Calculated properties

crystal  space group  system  theory  remark  result
InGaZnO4 (IGZO)  P2/m, monoclinic  substitutional Au on the Ga site (Au_Ga), row-ordered Ga/Zn, charge state -1, S = 1/2, approximate Cs symmetry  r2SCAN on HSE06 geometries  -  total spin population on the Au atoms 0.49 electrons; total spin population on the Ga atoms 0.00 electrons; total spin population on the In atoms 0.00 electrons; total spin population on the O atoms 0.50 electrons; total spin population on the Zn atoms 0.00 electrons
diamond cubic Si  Fd-3m  Au on Si's site next to Ga on Si's site, charge 0, spin 1, about C3v symmetry  HSE06  the ground state is unsure  total spin population on the Au atoms 0.34 electrons; total spin population on the Ga atoms 0.02 electrons; total spin population on the Si atoms 1.64 electrons
diamond (carbon)  -  substitutional Au (Au_C), -1 charge state, spin-1, near-C_3v symmetry  r2SCAN on HSE06 geometries  -  total spin population on the Au atoms 0.46 electrons; total spin population on the C atoms 1.54 electrons